An O atom (bonded to 2 In, 1 Ga and 1 Zn; 3.56 Å from the defect) at an O vacancy (charge 0; the missing O was bonded to 1 In and 2 Ga; nearest metals Ga at 1.4 Å, Ga at 1.5 Å, In at 2.3 Å, In at 3.3 Å and In at 3.7 Å) in non-crystalline InGaZnO4 formed by cooling at 270 kelvin per picosecond was studied in r2SCAN (remark: such values missed their lab check; a learned potential made the glass; includes a lasting rearrangement of the glass), where its NQCC C_Q for ¹⁷O equals 2.86 MHz and its asymmetry parameter of the nuclear quadrupole interaction equals 0.43.
An O atom (bonded to 3 In and 1 Ga; 2.81 Å from the defect) at an O vacancy (charge 0; the missing O was bonded to 3 In and 1 Ga; nearest metals In at 2.1 Å, In at 2.1 Å, Ga at 2.2 Å, In at 2.4 Å and In at 2.6 Å) in amorphous InGaZnO_x (In/Ga/Zn molar ratio 3/1/1) was studied in r2SCAN (remark: such values missed their lab check; a learned potential made the glass; it may ionize in a larger cell; the sign means little, as η is near 1), where its NQCC C_Q for ¹⁷O equals -3.31 MHz and its asymmetry parameter of the nuclear quadrupole interaction equals 0.94.